scalar-relativistic r2SCAN run on an isolated pair of neutral P and Rb atoms, lowest electronic state found, the interaction energy over the bare nuclei's repulsion (remark: not checked against measurements) finished: φ(r = 0.5 Å) = 0.0707, φ(r = 0.6 Å) = 0.0477, φ(r = 0.7 Å) = 0.0339, φ(r = 0.8 Å) = 0.0254, φ(r = 0.9 Å) = 0.0195, φ(r = 1 Å) = 0.0147
scalar-relativistic LDA run on fluorine–antimony neutral-atom pair in isolation, lowest electronic state found, relative to the separate atoms (remark: not checked against measurements) finished: V(r = 1.8 Å) = -5.223 eV
HSE06 on r2SCAN geometries run on a-In–Ga–Zn–O with cation ratio In:Ga:Zn = 3:1:1, H on metal at an O vacancy holding one H (charge +1) (remark: such values missed their lab check, which had only other elements; a learned potential made the glass; some sites include a lasting rearrangement of the glass) finished: size of the quadrupole coupling C_Q of ²H (mean over the 3 sites where it's bonded to 1 In and 1 Zn) = 0.047 MHz
HSE06-D3//r2SCAN+rVV10 run on SiH2(NEt2)2 adsorbed on a free monolayer of MoS2, with one top S in 16 missing, coverage 0.72 per nm², intact (remark: not checked against measurements; the gap nearly closes, so it's sensitive to the cell and method) finished: adsorption energy (negative if bound) = -1.03 eV
optB88-vdW//rev-vdW-DF2 run on surface reaction BH2Cl_ads → BHCl_ads + H_ads on single-crystal Mo(321) (remark: not checked against measurements) finished: reaction energy E_rxn, non-interacting separate adsorbates = -0.27 eV
HSE06 on r2SCAN geometries run on S-substituted GaAs (F-43m, 3.12% S occupancy on the As site, 6.9×10²⁰ cm⁻³), periodic array of neutral dopants, at the undoped r2SCAN lattice, no spin-orbit coupling (remark: not checked against measurements) finished: doped-to-undoped band velocity ratio at the Fermi surface, corrected for supercell band folding = 0.94, spectral weight of the unfolded band at the Fermi surface = 72 %, proportion of the band's wavefunction weight on S sites at E = E_F = 5.7 %, projection of the pristine host band onto the atom the dopant replaces, at the Fermi surface = 1.3 %
BEEF-vdW + harmonic transition-state theory on rescaled rev-vdW-DF2 geometries and vibrations run on outward H diffusion at RuAl(100) (Al-terminated), 1.4 H atoms/nm², from its most stable site up to 2.15 Å deep to that on the surface, no tunneling (remark: not checked against measurements; has an imaginary mode, so a lower structure may lie near) finished: log10 of the rate coefficient in 1/s at 200 °C = 4.9, log10 of the rate coefficient in 1/s at 300 °C = 6.0, log10 of the rate coefficient in 1/s at 400 °C = 6.7
optB88-vdW//rev-vdW-DF2 run on step Al(CH3)(ad) + H(ad) → CH4(ad) + Al(ad) on the Ru (10-11) facet (remark: the same calculation in rev-vdW-DF2 missed its lab check; a lower path, on which other bonds change too, may exist) finished: activation energy relative to the separately adsorbed reactants = 1.75 eV